[LDA+SOC] PbTa2 (I4/mmm): density of states within about 0.2 eV of the Fermi level = 0.442 states/eV per atom, mean Fermi velocity = 4.517 10⁵ m/s
[r2SCAN+D3(BJ)] CdI2-type hafnium disulfide, -3% uniaxial strain along [11-20]: volume = 21.7 Å³ per atom
[SevenNet-l3i5 (machine-learned potential)] Hg2CsRbAs2 (P-3m1) (remark: without LO-TO splitting): highest zone-center phonon frequency = 129 cm⁻¹
[DFT-HSE06] Nb2Ta2ZrHf3Ge4 (C2): volume = 18.3 Å³ per atom